First-principles data

GdAu2Li (Fm-3m) was studied in DFT-PBEsol, where its electronic DOS in a window of about ±0.2 eV centered on the Fermi energy equals 0.680 states/eV per atom, its ⟨vF⟩ equals 5.691 10⁵ m/s, its spin polarisation in the vicinity of the Fermi level equals -12.16 %, its elastic constant C11 equals 90.52 GPa, its elastic constant C12 equals 70.32 GPa and its elastic constant C44 equals -8.27 GPa.

As measured, unstrained AgInS2 (chalcopyrite, I-42d) has a band gap of 1.88 eV (300 K, direct). chalcopyrite AgInS2 (-1% uniaxial deformation along [110]) was studied in hybrid DFT (HSE06), where its calculated VBM–CBM gap equals 1.6 eV.

Li4UO5 (I4/m) (+2.25% biaxial strain in the (001) plane, other dimensions held) was studied in MACE-MPA-0 (machine-learned potential), where its ΔE vs. the undeformed cell equals 5.188 meV per atom and its mean in-plane normal stress in the tension-positive convention equals 3.277 GPa.

GaSnBi (I4mm) was studied in DFT-PBEsol, where its cell volume per atom equals 25 Å³ per atom.

Within DFT-PBEsol, Rh2Mg2Sn (P-3m1) is found to have a K0 of 106 GPa.

Within mBJ, Cs2Sr2PAs (P4mm) is found to have a harmonic mean of the directional hole effective masses of 1.278 m_e.

Within DFT (LDA), PbCd2ZnSe4 (Cm) is found to have a harmonic mean of the directional hole effective masses of 0.584 m_e.

Ba2Pd3As3 (Immm) was studied in PET-OMat-S (machine-learned potential), where its lowest ω_opt(Γ) (< 0 if imaginary) equals -43.42 cm-1.

Tl4CdHgTe4 (P2/m) was studied in DFT-PBEsol, where its average distance from the Te site to the atoms in its nearest-neighbour shell equals 2.677 Å.

Cs3K2AuP2 (R-3m) was studied in DFT (r2SCAN), where its cell volume per atom equals 35 Å³ per atom.

Within hybrid DFT (HSE06), Ba2CN2Cl2 (C2/m) is found to have a CBM effective mass of 0.47 m_e.

Within rVV10, TiCr2S6 (C2/m) (-1.5% uniaxial deformation along [010]) is found to have a total magnetic moment per atom of 0.5 Bohr magnetons per atom.